Calculated properties

Within r²SCAN, ThMn₂GaSi (No. 107) is found to have a formation energy with respect to competing phases of 22 meV/atom and a density of states at the Fermi level of 0.51 per eV per atom.

Within r²SCAN, MgAl₂O₄ (No. 160) is found to have a formation energy with respect to competing phases of 171 meV/atom.

Within r²SCAN, SrScO2 (P21/m) is found to have a formation energy with respect to competing phases of 43 meV/atom.

Within r²SCAN+rVV10, Ti₂VSiP₅ (No. 19) is found to have a formation energy with respect to competing phases of 84 meV/atom, an atomization energy per atom of 4.92 eV atom⁻¹ and a density of states at the Fermi level of 0.23 per eV per atom.

MnFeF₅ (No. 15) was studied in r²SCAN+U, where its formation energy with respect to competing phases equals 17 meV/atom.

Within r²SCAN+U, Mn₂VO₅ (No. 15) is found to have a formation energy with respect to competing phases of 35 meV/atom.

CuMoTe₂S₆ (No. 1) was studied in r²SCAN+rVV10, where its formation energy with respect to competing phases equals 49 meV/atom and its density of states at the Fermi level equals 0.16 per eV per atom.

Within r²SCAN+U, Ti₂GeO₅ (No. 74) is found to have a formation energy with respect to competing phases of 35 meV/atom and a density of states at the Fermi level of 0.02 per eV per atom.